Within HSE, TiFeRuSi in F-43m is found to have a computed energy band gap of 1.37 eV.

CsNb2AsSe2 in P-6m2 was studied in r2SCAN+rVV10, where its computed energy band gap equals 0.00 eV.

Within HSE, Y7As3Se6 in C2/m is found to have a computed energy band gap of 0.44 eV.

Lu3BiO6 in Ia-3 was studied in r²SCAN, where its computed energy band gap equals 2.71 eV.

Within HSE, CuAgBaGeS4 in C2 is found to have a computed energy band gap of 1.84 eV.

Sr9Tl4Na2O12 in C2/m was studied in r2SCAN+rVV10, where its computed energy band gap equals 2.09 eV.

Cu23BiAgAs7S32 in P-42m was studied in r2SCANh, where its computed energy band gap equals 0.31 eV.

Sn4In4Cu3Ni8 in Amm2 was studied in r²SCAN, where its computed energy band gap equals 0.00 eV.